Calculated properties

crystal; system; method; remark; result
c-silicon; substitutional N neighboring substitutional Al, lowest-energy structure taken separately for each charge; HSE06; a charge isn't stable at this strain; "defect level E(0/-1) − E_v, hydrostatic strain with ΔV/V₀ = -1.5% 1.161 eV; charge transition level ε(0/-1) relative to the VBM at -2% biaxial strain in the (001) plane, most favorable defect orientation 1.020 eV"
*TiI4 + *H → *TiI3 + *HI on the mixed N/Ti-terminated TiN(100) surface; -; RPBE//rev-vdW-DF2; "this method puts whole depositions too far uphill; an adsorbed state has a lower form, perhaps behind a barrier"; reaction energy for separately adsorbed reactants and products 0.39 eV
bare Cu(111); "(cyclopentadienyl)tris(dimethylamido)hafnium adsorbed on a full inhibitor layer of butyl(dimethylamino)dimethylsilane (bound by SiMe2(nBu)(NMe2) → SiC8H20N* + ½ H2; 1.3 per nm²), 1.48 nm² cell, gas at 10 Pa"; transition-state theory on optB88-vdW//r2SCAN+rVV10; "not checked against measurements; with estimated vibrations"; log10(θ) at adsorption-desorption equilibrium for the intact molecule, 250 °C, reactions ignored -5.1
Cl segregated at the Σ9 (114)[1-10] symmetric tilt grain boundary in fcc Rh; replacing the most tightly squeezed rhodium atom, one solute atom for every 1.23 nm²; r2SCAN; this method missed its lab check; solute binding energy relative to a substitutional site in bulk Rh, negative if bound -0.51 eV